Calculated properties

gaseous CoH(iPr-amd)⁺, quintet, cation of: (N,N'-diisopropylacetamidinato)hydridocobalt | PBE0-D3(BJ)//ωB97X-D3(BJ) (remark: the singlet is spin-contaminated, so the true gap may differ much; a ground state's spin is unsure) | electronic energy of the singlet relative to the quintet: 0.59 eV